LaAuO$_{3}$ (R-3c) was studied in DFT-PBEsol, where its calculated band gap equals 0.0 eV.

Within DFT-HSE06, Y$_{2}$Sc$_{2}$Ge$_{2}$N (I4/mmm) is found to have a calculated band gap of 0.0 eV.

Within DFT-HSE06, ordered In$_{0.5}$Ga$_{0.25}$Al$_{0.25}$As (P-4m2) is found to have a calculated band gap of 1.1 eV.

NaAgCaSnS$_{4}$ (I-4) was studied in DD-r²SCANH+SOC, where its calculated band gap equals 3.4 eV.

Within DFT-HSE06, NaBiTi$_{2}$O$_{6}$ (R3) (at the lattice parameters of NaBiHf$_{2}$O$_{6}$) is found to have a calculated band gap of 4.2 eV. In the lab, unstrained Na0.5Bi0.5TiO3 (alloy, R3c) shows an optical gap of 3.03 eV (ceramic, direct-gap Tauc plot, UV-visible Tauc plot).

Within r²SCAN+D3(BJ)-ATM, Li2InGaTe4 (I-4) is found to have a calculated band gap of 2.1 eV.

ScCu$_{4}$Au (F-43m) (at the lattice parameters of ScNi$_{4}$Au) was studied in DFT-HSE06, where its calculated band gap equals 0.0 eV.

Si$_{2}$CGe (Pmn2$_{1}$) (ε_[010] = +1.2%, uniaxial) was studied in rev-vdW-DF2, where its calculated band gap equals 0.0 eV.